Computed values

crystal; space group; system; theory; remark; result
Ta2WMoS8; P-6m2; -; MS1; -; electronic density of states near the Fermi level (within about 0.4 eV) 0.332 states/eV per atom
Fe3Ge; Pm-3m; Pd substituting for Ge, 1 in 8; DFT-LDA; -; "electronic density of states near the Fermi level (within about 0.4 eV) 0.876 states/eV per atom; electron spin polarization in an energy window around E_F -46.47 %; highest spin magnetic moment among all atomic sites 2.252 μB"
Ba3Cr2O8; R-3m; -; DFT (r2SCAN); doubtful: the cells may differ in a second way, such as a distortion that only some of them made, so their differences needn't come from the stated change; electronic density of states near the Fermi level (within about 0.4 eV) 0.398 states/eV per atom
MoPt3; P63/mmc; -; hybrid DFT (HSE06); -; "electronic density of states near the Fermi level (within about 0.4 eV) 0.507 states/eV per atom; VRH shear modulus G 113.0 GPa; Hill Young's modulus E_H 300.8 GPa; elastic stiffness coefficient c11 471.3 GPa; elastic stiffness coefficient c12 238.5 GPa; elastic stiffness coefficient c13 190.7 GPa"
SrCa2Zn2; P4/mbm; Mg on the Zn site, 1 of 12 replaced; r2SCAN+D4; -; electronic density of states near the Fermi level (within about 0.4 eV) 0.733 states/eV per atom
La4PdSn3; Pmm2; neutral Sn-site vacancy (site 3 of 3), 32 atoms per supercell; rev-vdW-DF2; -; electronic density of states near the Fermi level (within about 0.4 eV) 0.944 states/eV per atom
Sc4P3Te; P63/mmc; -; TASK; -; electronic density of states near the Fermi level (within about 0.4 eV) 0.257 states/eV per atom
Sr2ZnGa4Ge3; P-4m2; neutral Ge-on-Ga antisite (site 1 of 3), 40 atoms per supercell; HSEsol; -; electronic density of states near the Fermi level (within about 0.4 eV) 0.234 states/eV per atom
VFe3; Fmmm; -; optB88-vdW; doubtful; "electronic density of states near the Fermi level (within about 0.4 eV) 0.964 states/eV per atom; electron spin polarization in an energy window around E_F -34.98 %; highest spin magnetic moment among all atomic sites 2.057 μB"
Ru2CoNi3Al6; P3m1; neutral Al-on-Ni antisite (site 1 of 3), 36 atoms per supercell; rev-vdW-DF2; -; electronic density of states near the Fermi level (within about 0.4 eV) 0.409 states/eV per atom
Pt2Al3; P-3m1; Ta on the Al site (6-fold site), 1 of 18 replaced; DFT (r2SCAN); -; electronic density of states near the Fermi level (within about 0.4 eV) 0.217 states/eV per atom
RhIn6; P4/mmm; -; hybrid DFT (HSE06); -; electronic density of states near the Fermi level (within about 0.4 eV) 0.403 states/eV per atom
RbF2; I4/mmm; O substituting for F, 1 in 16; HSE03; -; electronic density of states near the Fermi level (within about 0.4 eV) 0.943 states/eV per atom
HfTiMn4; F-43m; Mo on the Ti site, 1 of 4 replaced; DFT (PBEsol); -; "electronic density of states near the Fermi level (within about 0.4 eV) 1.305 states/eV per atom; electron spin polarization in an energy window around E_F 15.37 %; M_tot per cell 9.49 μB; highest spin magnetic moment among all atomic sites 0.699 μB"
YCuMnGe2; I-4m2; neutral Ge-on-Mn antisite, 25-atom cell; hybrid DFT (HSE06); -; "electronic density of states near the Fermi level (within about 0.4 eV) 0.288 states/eV per atom; electron spin polarization in an energy window around E_F -32.23 %; M_tot per cell 14.52 μB; highest spin magnetic moment among all atomic sites 3.899 μB"
HfTi2C2N; P3m1; neutral C-site vacancy (next to 6 Ti), 54 atoms per supercell; rev-vdW-DF2; -; electronic density of states near the Fermi level (within about 0.4 eV) 0.247 states/eV per atom
Ta3B4; Immm; -; BEEF-vdW; -; electronic density of states near the Fermi level (within about 0.4 eV) 0.275 states/eV per atom
FeIrMnAl; F-43m; -; DFT (r2SCAN); -; "electronic density of states near the Fermi level (within about 0.4 eV) 0.667 states/eV per atom; electron spin polarization in an energy window around E_F -52.39 %; highest spin magnetic moment among all atomic sites 3.618 μB; orbital part of the moment on the most strongly magnetic element 0.052 μB"
ScMnAl; Imma; neutral Sc-on-Mn antisite, 36 atoms per supercell; r2SCAN+rVV10; -; "electronic density of states near the Fermi level (within about 0.4 eV) 0.900 states/eV per atom; electron spin polarization in an energy window around E_F -36.53 %; M_tot per cell 25.33 μB; highest spin magnetic moment among all atomic sites 3.077 μB"
Ti2AlN; P63/mmc; -; HSE12; -; electronic density of states near the Fermi level (within about 0.4 eV) 0.298 states/eV per atom
YZn12; C2/m; Ga on the Zn site (site 3 of 3), 1 of 24 replaced; DFT (r2SCAN); -; electronic density of states near the Fermi level (within about 0.4 eV) 0.199 states/eV per atom
Ba2SrIn; P4mm; Ca substituting for Ba (12-fold site), 1 in 16; hybrid DFT (HSE06); -; electronic density of states near the Fermi level (within about 0.4 eV) 0.970 states/eV per atom
TaMo3Se6Te2; P1; -; rVV10; -; electronic density of states near the Fermi level (within about 0.4 eV) 0.412 states/eV per atom
Ba2Au5Ag5; Pmmm; Cs substituting for Ba (next to 12 Ag and 6 Au), 1 in 4; DFT-LDA; -; electronic density of states near the Fermi level (within about 0.4 eV) 0.355 states/eV per atom